BaAg$_2$C$_2$O$_6$ in P$\bar{3}$; DFT (LDA) (remark: doubtful: it includes the strain energy of another functional's geometry); enthalpy of formation: -1.53 eV/atom
Ti2ZrCo3 in P4/mmm; MACE-MPA-0 (machine-learned potential); lowest zone-center optical phonon frequency (negative if imaginary): 70.72 cm^-1
Hf$_3$Ni$_3$Ge$_2$Si in P$\bar{6}$2m; DFT (PBEsol); enthalpy of formation: -0.80 eV/atom
Cs2BaTe2 in Ibam, on the lattice of Cs2PbTe2; DFT (PBEsol); hole eff. mass (directional harmonic avg.): 0.994 m_0
Zr$_8$CuNiGa$_2$ intermetallic in P422; hybrid DFT (HSE06); density of states N(E) averaged over approximately E$_F$ ± 0.4 eV: 0.924 states/eV per atom
Cr7Ni in Im-3m; DFT (PBEsol) (remark: doubtful); density: 7.832 g/cm^3; mean nearest-neighbour (NN) spacing: 2.441 Å; unit cell dimension a: 5.638 Å; mean distance between the chromium site and the 8 closest atoms: 2.441 Å
tungsten niobium sulfide (WNb$_2$S$_6$) in P$\bar{6}$m2, at 1.5 GPa; mTASK; density of states N(E) averaged over approximately E$_F$ ± 0.2 eV: 0.527 states/eV per atom
Ti$_2$Fe$_2$Rh$_2$SiAl in P$\bar{4}$m2; AM05; calculated energy gap: 0.00 eV
BeCu$_2$GeS$_4$ in I$\bar{4}$; evGW@r2SCAN; calculated E$_g$ (direct): 2.511 eV; 50th-percentile optical transition energy: 6.808 eV
strontium lutetium niobium oxide (Sr$_2$LuNbO$_6$) in C2/m; DFT (PBEsol); volume: 13.7 Å3/atom
Li5BiO5 in C2/m; MACE-MPA-0 (machine-learned potential); lowest zone-center optical phonon frequency (negative if imaginary): 82.13 cm^-1
CsVAs$_2$O$_7$ in C2; DFT (r2SCAN); unit cell dimension a: 7.590 Å; lattice constant b: 8.560 Å; unit-cell parameter c: 6.303 Å; density: 3.614 g/cm^3; mean nearest-neighbour (NN) spacing: 1.845 Å; conventional unit cell angle β: 90.52 deg